Within SevenNet-l3i5 (machine-learned potential), Co3Ni5Ge4 (#156) is found to have a Voigt–Reuss–Hill shear modulus of 30.72 GPa, a Young's modulus (Voigt–Reuss–Hill average) of 87.19 GPa, an elastic modulus C11 of 248.5 GPa, an elastic modulus C12 of 206.0 GPa, an elastic modulus C13 of 115.1 GPa and an elastic modulus C33 of 262.0 GPa.